{"formula": "polar orthorhombic (Pca21) Hf0.5Zr0.5O2 with Sr on 6.25% of the cation sites and compensating vacancies on 3.12% of the O sites", "case": "film orientation (001), -2% biaxial strain, Hf15Zr15Sr2O62 simulation cell, one quasi-random structure", "xc": "r²SCAN+rVV10", "average effective coordination number of Sr": 6.0, "average length of bonds to Sr [Å]": 2.437, "average effective coordination number of Hf": 6.6, "average length of bonds to Hf [Å]": 2.111, "average effective coordination number of Zr": 6.5, "average length of bonds to Zr [Å]": 2.124}
{"formula": "Sr-doped, O-deficient tetragonal ZrO2 (P42/nmc) with Sr on 3.12% of cation sites and compensating vacancies on 1.56% of O sites", "case": "+3% biaxial strain relative to the polar phase's (111) plane, lowest-energy orientation for this phase, one Zr31SrO63 SQS cell", "xc": "r²SCAN+rVV10", "remark": "the tetragonal cell is distorted, and is tetragonal only on average", "average effective coordination number of Sr": 6.5, "average length of bonds to Sr [Å]": 2.486, "average effective coordination number of Zr": 6.4, "average length of bonds to Zr [Å]": 2.145, "average effective coordination number of O": 3.3, "average length of bonds to O [Å]": 2.149}
{"formula": "perovskite SrHfO3 with 6 Ca for Sr in 8 formula units", "case": "one quasi-random cell, stress-free, space group P21/m", "xc": "r²SCAN+rVV10", "remark": "not checked against measurements", "effective CN of Sr atoms": 7.2, "maximum Sr displacement from the ideal position [Å]": 0.23, "mean Hf–X distance (X = bonded atom) [Å]": 2.079, "d_min of Hf bonds [Å]": 2.062, "effective CN of Hf atoms": 6, "maximum Hf displacement from the ideal position [Å]": 0.04}
{"formula": "polar orthorhombic (Pca21) HfO2 with Sr on 6.25% of the cation sites and compensating vacancies on 3.12% of the O sites", "case": "stress-free, one quasi-random Hf30Sr2O62 cell", "xc": "r²SCAN+rVV10", "average effective coordination number of Sr": 6.1, "average length of bonds to Sr [Å]": 2.447, "average effective coordination number of Hf": 6.5, "average length of bonds to Hf [Å]": 2.124, "average effective coordination number of O": 3.3, "average length of bonds to O [Å]": 2.127}